Within HSE06 hybrid DFT, the Nb(Hf)–Ba(Hf) center in m-HfO2 (minimum-energy configuration at every charge state) (remark: the pair may not be bound; the supercell may bias an open shell's anisotropy; not checked against measurements) is found to have a ΔE^f (q = -3, E_F = E_v, hydrostatic, ΔV/V_0 = -1.5%) of 410 meV, a formation enthalpy change of the defect in charge state -3 with +2% equibiaxial strain in the (001) plane, Fermi energy at the valence-band edge of -967 meV, a change in defect formation energy at -1% strain under uniaxial stress along [100], charge state -3, Fermi level at the VBM of 235 meV and a change in defect formation energy at +1% strain under uniaxial stress along [100], charge state -3, Fermi level at the VBM of -250 meV.
Within HSE06 hybrid DFT, the V(Si)–Sb(Si) center in diamond cubic Si (space group Fd-3m, #227) (minimum-energy configuration at every charge state) (remark: the spin is unsure) is found to have a ΔE^f (q = -1, E_F = E_v, hydrostatic, ΔV/V_0 = -1.5%) of -118 meV, a ΔE^f (q = -1, E_F = E_v, hydrostatic, ΔV/V_0 = +1.5%) of 104 meV, an E_form(ε = -1%) − E_form(ε = 0), uniaxial σ ∥ [110], q = -1, E_F = E_V, lowest-energy orientation of -211 meV and an E_form(ε = +1%) − E_form(ε = 0), uniaxial σ ∥ [110], q = -1, E_F = E_V, lowest-energy orientation of -81 meV.
The Ga(Si)–Be(Si) center in 4H-SiC (minimum-energy configuration at every charge state) was studied in HSE06 hybrid DFT (remark: the pair may not be bound; not checked against measurements), where its ΔE^f (q = -2, E_F = E_v, hydrostatic, ΔV/V_0 = -1.5%) equals 88 meV, its ΔE^f (q = -2, E_F = E_v, hydrostatic, ΔV/V_0 = +1.5%) equals -94 meV, its formation enthalpy change of the defect in charge state -2 with -2% equibiaxial strain in the (001) plane, Fermi energy at the valence-band edge equals -54 meV, its formation enthalpy change of the defect in charge state -2 with +2% equibiaxial strain in the (001) plane, Fermi energy at the valence-band edge equals -399 meV, its E_form(ε = -1%) − E_form(ε = 0), uniaxial σ ∥ [100], q = -2, E_F = E_V, lowest-energy orientation equals -163 meV and its E_form(ε = +1%) − E_form(ε = 0), uniaxial σ ∥ [100], q = -2, E_F = E_V, lowest-energy orientation equals -137 meV.
Within HSE06 hybrid DFT, the S(N)–C(N) center in 2H-AlN (minimum-energy configuration at every charge state) (remark: not checked against measurements) is found to have a ΔE^f (q = +1, E_F = E_v, hydrostatic, ΔV/V_0 = -1.5%) of 310 meV, a ΔE^f (q = +1, E_F = E_v, hydrostatic, ΔV/V_0 = +1.5%) of -303 meV, a formation enthalpy change of the defect in charge state +1 with -2% equibiaxial strain in the (001) plane, Fermi energy at the valence-band edge of 552 meV, a formation enthalpy change of the defect in charge state +1 with +2% equibiaxial strain in the (001) plane, Fermi energy at the valence-band edge of -531 meV, an E_form(ε = -1%) − E_form(ε = 0), uniaxial σ ∥ [100], q = +1, E_F = E_V, lowest-energy orientation of 87 meV and an E_form(ε = +1%) − E_form(ε = 0), uniaxial σ ∥ [100], q = +1, E_F = E_V, lowest-energy orientation of -101 meV.
The O(i)–S(O) center in α-quartz SiO2 (space group P3221, #154) (minimum-energy configuration at every charge state) was studied in HSE06 hybrid DFT (remark: not checked against measurements), where its change in defect formation energy at -1.5% volumetric strain under hydrostatic deformation, charge state 0 equals 124 meV, its change in defect formation energy at +1.5% volumetric strain under hydrostatic deformation, charge state 0 equals -120 meV, its formation enthalpy change of the defect in charge state 0 with -2% equibiaxial strain in the (001) plane equals 266 meV, its formation enthalpy change of the defect in charge state 0 with +2% equibiaxial strain in the (001) plane equals -250 meV, its strain-induced shift in formation energy for the lowest-energy defect orientation, uniaxial stress along [100], -1% strain, q = 0 equals 58 meV and its strain-induced shift in formation energy for the lowest-energy defect orientation, uniaxial stress along [100], +1% strain, q = 0 equals -76 meV.
The Mn(Ga)–Cd(Ga) center in wurtzite GaN (space group P63mc, #186) (minimum-energy configuration at every charge state) was studied in HSE06 hybrid DFT (remark: not checked against measurements), where its ΔE^f (q = -1, E_F = E_v, hydrostatic, ΔV/V_0 = -1.5%) equals 183 meV, its ΔE^f (q = -1, E_F = E_v, hydrostatic, ΔV/V_0 = +1.5%) equals -180 meV, its formation enthalpy change of the defect in charge state -1 with -2% equibiaxial strain in the (001) plane, Fermi energy at the valence-band edge equals 334 meV, its formation enthalpy change of the defect in charge state -1 with +2% equibiaxial strain in the (001) plane, Fermi energy at the valence-band edge equals -551 meV, its E_form(ε = -1%) − E_form(ε = 0), uniaxial σ ∥ [100], q = -1, E_F = E_V, lowest-energy orientation equals 14 meV and its E_form(ε = +1%) − E_form(ε = 0), uniaxial σ ∥ [100], q = -1, E_F = E_V, lowest-energy orientation equals -120 meV.